First-principles data

LaZrTaIr$_2$ intermetallic (space group I-4m2, no. 119); r2SCAN; average La Bader charge: 1.48 e; average Zr Bader charge: 1.50 e; average Ta Bader charge: 1.07 e; average Ir Bader charge: -2.03 e
CaIrO3-type magnesium metagermanate; r2SCAN; m$_e$*[100]: 0.27 mₑ; electron mass parallel to the c-axis: 0.35 mₑ; electron mass parallel to the b-axis: 0.36 mₑ
barium zinc aluminum germanide (BaZn$_2$AlGe) (space group Imm2, no. 44); r2SCAN (remark: metallic, and in good metals electrons carry most of the heat); Wiedemann–Franz electronic thermal conductivity at room temperature: 25 W/(m·K); B/G ratio: 1.40; compressional wave velocity: 4.43 km s⁻¹; shear sound velocity: 2.68 km s⁻¹; Debye sound velocity v$_D$: 2.97 km s⁻¹; Debye temperature: 316 K; κ$_{ph}$,min: 0.70 W/(m·K)
titanium cobalt iridium antimonide (Ti$_2$CoIrSb$_2$) (space group Pm, no. 6); HSE06; calculated electronic band gap: 1.27 eV